## intermetallic Fe$_5$Co$_3$PtNi in P4mm
DFT-PBEsol results
DOS near E$_F$ (about ±0.2 eV): 0.870 states/eV per atom
electron spin polarization in an energy window around E$_F$: -61.39 %
largest local spin magnetic moment μ$_{spin}$: 2.730 μ_B